Computed values

compound; symmetry; case; functional; remark; magnetic moment [Bohr magnetons per atom]
WCr2PtC; P4/mmm; +0.5% biaxial strain in the (001) plane; PBEsol+SOC; -; 0.0
Mn2Ir2Co2GaSi; P-4m2; +0.75% biaxial strain parallel to (001); hybrid DFT (HSE06); -; 1.2
Na2NiCl5; I4mm; -; HISS; doubtful: it relaxed to a cell whose proportions differ from the given one's by over 8%; 0.1
LiMnIrO6; P-31c; -; hybrid DFT (HSE06); doubtful; 0.1
Cu2MnGeS4; I-42m; -; rVV10; -; 0.6
Fe6O; P-31m; -; r2SCAN-L; -; 2.4
SrNiF4; Cmcm; lattice parameters set to SrHgF4 values; DFT (PBEsol); -; 0.3
V3Cr2C2N3; R3m; -; N12; -; 0.4